Simulation summary

PBE+D3 predicts that InAl2As3 (P3m1) has an electron effective mass m* of 0.07 m_e.
RPBE gives a two-dimensional structure of WMoSe₃Te (in-plane uniaxial ε = +0.75%, ⊥ shortest lattice translation) an electron effective mass m* of 0.48 m_e.
GLLB-SC predicts that Si₂GeO₆ (C222, orthorhombic) (P = 20 GPa) has an electron effective mass m* of 0.60 m_e.
LAK predicts that ZrSn₂Se₆ (C2/m, monoclinic) has an electron effective mass m* of 1.26 m_e.
PBE gives MgLa₂TiO₆ (P2₁/c, monoclinic) (P = 6 GPa) an electron effective mass m* of 2.08 m_e.
PBEsol+U gives LaAgTi2O6 (P4/mmm) (remark: doubtful) an electron effective mass m* of 0.69 m_e.
PBE predicts that PbCaO₂ (Pmma, orthorhombic) has an electron effective mass m* of 0.26 m_e.
r2SCAN gives W2SSe3 (Pmn21) (-1.5% biaxial strain in the (001) plane) (remark: doubtful) an electron effective mass m* of 0.42 m_e.
PBE gives TiSiO4 (P-3m1) an electron effective mass m* of 1.27 m_e.
revPBE gives strontiofluorite (SrF₂) an electron effective mass m* of 0.52 m_e.
GLLB-SC predicts that InScO3 (P3m1) (-1.2% biaxial strain in the (11-20) plane) has an electron effective mass m* of 0.41 m_e.
LDA predicts that CsO₃Cl (Pmn2₁, orthorhombic) has an electron effective mass m* of 1.32 m_e.
r2SCAN gives InBN₂ (Cm, monoclinic) an electron effective mass m* of 0.21 m_e.
MS2 predicts that TiGeO₄ (Pmn2₁, orthorhombic) (same cell size and shape as SnGeO₄) has an electron effective mass m* of 0.42 m_e.
PBE predicts that SnSi3O8 (P3m1) has an electron effective mass m* of 0.75 m_e.
LDA predicts that vacancy-ordered double perovskite Cs₂TeCl₆ ([110] axis strained by -1.5%, remaining dimensions unchanged) (remark: doubtful) has an electron effective mass m* of 0.47 m_e.
TASK predicts that Sr₂HfZrO₆ (P4/mmm, tetragonal) has an electron effective mass m* of 0.55 m_e.
r2SCAN+rVV10 gives ZnPb₃O₄ (P4mm, tetragonal) an electron effective mass m* of 0.46 m_e.
PBE gives CaPbAl4Se8 (P422) an electron effective mass m* of 0.38 m_e.
PBEsol gives AuCu2I3 (P3m1) (+1.2% uniaxial strain along [11-20]) an electron effective mass m* of 0.10 m_e.
PBEsol predicts that GaAl6SbAs6 (Cm) (remark: doubtful) has an electron effective mass m* of 0.31 m_e.
LDA gives Mg₂GaAl₃O₈ (C2/m, monoclinic) (-2.4% biaxial strain in (100), no Poisson relaxation) an electron effective mass m* of 0.35 m_e.
RPBE predicts that cubic perovskite KZnF3 (Pm-3m) has an electron effective mass m* of 0.45 m_e.
PBE+D3(BJ) gives W₃MoS₆Se₂ (Imm2, orthorhombic) (-2% (010) biaxial strain) (remark: doubtful) an electron effective mass m* of 0.50 m_e.
GLLB-SC predicts that MgZnSe₂ (P6₃mc, hexagonal) has an electron effective mass m* of 0.17 m_e.
PBE+D3 gives In₂Ga₂P₃As (Pm, monoclinic) an electron effective mass m* of 0.07 m_e.
PBE predicts that RbScF₄ (P4/mbm, tetragonal) (remark: doubtful) has an electron effective mass m* of 2.52 m_e.
LAK predicts that MgBa2TeO6 (Fm-3m) has an electron effective mass m* of 0.37 m_e.
PBE gives 4H-SiC (+2% (0001) biaxial strain) (remark: doubtful: the result may have an error that comes from the set-up or the analysis) an electron effective mass m* of 0.35 m_e. When unstrained SiC (4H, P63mc) is measured, the electron mass is 0.36 m_e (conductivity).
r2SCAN gives CsTlCl₃ (Fm3̄m, cubic) (-2% (001) biaxial strain) an electron effective mass m* of 0.28 m_e.
rev-vdW-DF2 predicts that InB₇N₈ (Amm2, orthorhombic) has an electron effective mass m* of 0.61 m_e.
PBEsol gives YSc₃InN₅ (Cmcm, orthorhombic) an electron effective mass m* of 0.28 m_e.